DFT results

HgSnBi2 (space group Fm-3m, No. 225), (110) slab, 8.1 Å thick film; WC; WF: 4.07 eV
AuZn2Ga (space group P4/mmm, No. 123), (110) slab, 4.9 Å thick film; r2SCAN+SOC; WF: 4.43 eV
Y2IrSi2 (space group C2/m, No. 12), (010) slab, 6.3 Å thick film; r²SCAN; WF: 3.78 eV
Ti2NbSn (space group Cmcm, No. 63), (001) slab, 9.4 Å thick film; PBEsol; WF: 4.41 eV
VTaCSe2 (space group P3m1), sheet, 2 layers; r2SCAN+D3(BJ) (remark: doubtful); WF: 4.88 eV
Ti2CF2, neutral Ti vacancy (VTi) in a sheet, 45-atom supercell; PBEsol (remark: doubtful); WF: 5.26 eV
YZn2Ga, film with its surfaces parallel to the (10-10) planes, about 7 Å thick, orientation given in the ordered crystal's axes, with lanthanum in place of the outermost yttrium; SG4; WF: 2.69 eV
YCuP (space group P-6m2), (11-20) surface, 7.8 Å film; HISS; WF: 3.83 eV
Zr2PdGa (space group P4/mmm, No. 123), (110) slab, 10.7 Å thick film; r2SCAN+SOC; WF: 3.84 eV
MoVS3Se (space group Cm, No. 8), two-dimensional crystal, 1L; HSE06+D3(BJ) (remark: doubtful); WF: 6.08 eV
MgNbCo2, film with its surfaces parallel to the (110) planes, approx. thickness 11 Å, In instead of the outermost Mg; HSE06 (remark: doubtful); WF: 4.41 eV
Ru2IrCuAl2 (space group P4/mmm, No. 123), (101) slab, 8.4 Å thick film; LDA; WF: 4.56 eV
Nb4Ru (space group C2/m, No. 12), (001) slab, 8.5 Å thick film; HSE06; WF: 3.71 eV
CaTaIr (space group P4/nmm, No. 129), (100) slab, 11.1 Å thick film; BEEF-vdW; WF: 3.74 eV
NiAgCu4 (space group P-3m1, No. 164), (10-10) slab, 9.0 Å thick film; HSE06 (remark: doubtful); WF: 4.30 eV
Hf2MoPd (space group Fm-3m, No. 225), (110) slab, 4.6 Å thick film; HSE06 (remark: doubtful); WF: 4.06 eV
Mg3Hf3Zr (space group P63/m, No. 176), (0001) slab, 4.9 Å thick film; PBEsol; WF: 3.87 eV
MgHfPtPd (space group F-43m, No. 216), (110) slab, 6.8 Å thick film; PBEsol; WF: 4.17 eV
MnPd3Al4 (space group P4/mmm), (110) surface, 4.2 Å film; HSE06; WF: 4.73 eV
MgSc2Se (space group R-3m, No. 166), (11-20) slab, 7.2 Å thick film; r2SCAN+D3(BJ)-ATM; WF: 3.20 eV
Pd (space group R-3m, No. 166), (0001) slab, 13.6 Å thick film; HSE06; WF: 5.42 eV; vs experiment: Pd (Fm-3m): work function 4.98 eV (average value)
ZrVSb (space group I4/mmm, No. 139), (001) slab, 14.3 Å thick film; BLYP; WF: 2.67 eV
HfMoSn3Se10 (space group Cm, No. 8), two-dimensional crystal, 2 monolayers; r2SCAN+rVV10; WF: 5.69 eV
TiVMo2N4 (space group P3m1), (11-20) surface, 7.0 Å film; EV93; WF: 3.24 eV
TiAl3N4 (space group I4/mmm, No. 139), (100) slab, 10.3 Å thick film; HSE06; WF: 1.87 eV
HRhS2, As replacing S (AsS) (4-fold site) in a sheet, 1 out of 16; r²SCAN (remark: doubtful); WF: 5.57 eV
Bi5SbS3Te6, As substituting for Te (site 2 of 6) in a sheet, 1 in 12; r²SCAN (remark: doubtful: the cells may differ in a second way, such as a distortion that only some of them made, so their differences needn't come from the stated change); WF: 5.33 eV
Ba2Sr2Zn, film with its surfaces parallel to the (001) planes, about 13 Å thick, orientation given in the ordered crystal's axes, with calcium in place of the outermost strontium; PBEsol+U+SOC; WF: 2.74 eV
Ge3SiC4 (space group Cm, No. 8), (010) slab, 16.3 Å thick film; PBEsol; WF: 4.79 eV
Ru3RhAl4 (space group P4/mmm, No. 123), (110) slab, 4.2 Å thick film; HSE06; WF: 4.71 eV
ZrCu2Sn (space group P63/mmc, No. 194), (10-10) slab, 11.1 Å thick film; r²SCAN; WF: 3.51 eV
BaLaTe2 (space group R-3m, No. 166), (10-10) slab, 8.0 Å thick film; MGGAC; WF: 3.04 eV